Calculations on platinum on the lithium site in lithium triniobate (space group Cmcm, no. 63) (1 of 4 replaced) with PET-OMat-S (machine-learned potential) yield a substitutional energy of 4.48 eV.
With vdW-DF3-opt2, we obtain for a Rh₂ZnIn₅(001) slab (space group P4₂/m, no. 84) (film thickness 3.6 Å) a theoretical band gap of 0.00 eV.
Calculations on Ba₃Ag₇In₂ (space group R3̄m, no. 166) with DFT-PBEsol yield a volume of 24.2 A^3/atom.
Calculations on an ordered Ga₀.₄Al₀.₆As₀.₈Sb₀.₂(010) slab (space group Imm2, no. 44) (film thickness 6.1 Å) with DFT-r2SCAN yield a theoretical min. direct gap of 0.685 eV.
With DFT (LDA), we obtain for rock-salt ruthenium monohydride a DOS within ~0.4 eV of E_F of 0.603 states/eV per atom.
With MS0, we obtain for the (111) surface of Ca2Rh (space group Fm-3m) (11.8 Å film) a DOS within ~0.2 eV of E_F of 0.845 states/eV per atom.
Calculations on a neutral Ge-on-Si antisite (site 2 of 5) in GeSi11 (space group P31m) (36-atom cell, Ge-rich) with DFT (LDA) (remark: doubtful: it includes the strain energy of another functional's geometry) yield a formation energy E_f of 0.04 eV.
With SevenNet-l3i5 (machine-learned potential), we obtain for YScSi (space group I4/mmm) a volume of 22.9 A^3/atom.
Calculations on magnesium boron nitride (space group P4/mmm, no. 123) with EV93 yield a theoretical maximum gap around the Fermi energy of 0.723 eV and a theoretical highest occupied to lowest unoccupied eigenvalue gap of 0.723 eV.
Calculations on S substituting for Te (site 6 of 7) in Mo3VSeTe7 (space group P3m1) (1 in 21) with DFT-r2SCAN yield a total spin moment per cell of 3.047 μ_B and a largest single-site spin moment (m_max) of 1.143 μ_B.
With DFT-HSE06, we obtain for Sr₂HfPbO₆ (space group P2₁/c, no. 14) a theoretical min. direct gap of 4.327 eV.
With DFT-HSE06, we obtain for a neutral Ti vacancy (8-fold site) in Ti5Ta5Si6 (space group Amm2) (32-atom cell) a DOS within ~0.4 eV of E_F of 0.506 states/eV per atom.